Within GGA-PBEsol, orthorhombic Fe2NiPt4In (space group Fmmm) is found to have an atomic volume of 14.2 Å³ per atom.
The (100) surface of La5NS4 (space group I4/mmm) (8.1 Å film) was studied in r²SCAN+SOC (remark: doubtful: it includes the strain energy of another functional's geometry), where its surface formation energy equals 0.93 J m⁻².
tetragonal MgWRh2(1 1 0) (space group P4/mmm) (10.1 Å film) was studied in HISS, where its density of states N(E) averaged over approximately EF ± 0.2 eV equals 0.436 states/eV per atom.
Within r²SCAN+D3(BJ), monoclinic ZrVTe4 (space group P2/m) is found to have an enthalpy of formation of -0.72 eV per atom.
monoclinic Sr2IrRhO8 (space group C2) was studied in EV93, where its density of states N(E) averaged over approximately EF ± 0.4 eV equals 0.790 states/eV per atom.
Within SOGGA, a scandium atom occupying a neptunium lattice site in a sheet of NpSeO5 (1 in 4) is found to have an ionisation energy of 7.56 eV.
Within HSE, orthorhombic HfCoAs (space group Pnma) is found to have a computed VBM–CBM gap of 0.00 eV.
A neutral Pd vacancy (site 2 of 5) in Hf3Pd12Ag (space group P4/mmm) (32-atom cell, from the pure elements) was studied in GGA-PBEsol, where its energy of formation equals 1.59 eV.
Within HSE, Nb substituting for Ti (site 3 of 4) in Ti4ZnGa11 (space group P4mm) (12.5% Nb) is found to have a density of states N(E) averaged over approximately EF ± 0.4 eV of 0.233 states/eV per atom.
Within r²SCAN, orthorhombic CoNi3Cu2 (space group Pmn21) is found to have a density of states N(E) averaged over approximately EF ± 0.4 eV of 0.893 states/eV per atom, a spin polarization near EF of -63.46 %, an arithmetic mean of the Voigt and Reuss shear moduli of 73.91 GPa, a VRH Young's modulus of 196.8 GPa, a maximum local spin moment of 2.051 μ_B and a Poisson's ratio (Voigt–Reuss–Hill average) of 0.331.
trigonal YInSnBr6(11-20) (space group P312) (11.1 Å film) was studied in r²SCAN, where its ionisation energy equals 6.32 eV.
A zinc atom occupying a cobalt lattice site in trigonal Zr6CoSi2 (space group P31m) (1 in 6) was studied in r²SCAN+rVV10, where its substitution energy E_sub equals -0.10 eV.
Within r²SCAN, cubic BaSrCoVO6 (space group F-43m) is found to have an atomic volume of 11.4 Å³ per atom.
Within HSE, a neutral N vacancy in ScTiN (space group Pnma) (24-atom cell) is found to have a density of states N(E) averaged over approximately EF ± 0.4 eV of 0.553 states/eV per atom.
tetragonal Hf5Fe4Al (space group P4/mmm) was studied in GGA-PBEsol, where its computed VBM–CBM gap equals 0.00 eV.
A cadmium atom occupying a sodium lattice site in rhombohedral sodium niobium oxide (space group R3c) (1 in 8) was studied in DFT-LDA (remark: doubtful), where its total magnetic moment per cell equals 0.006 μ_B and its maximum local spin moment equals 0.001 μ_B.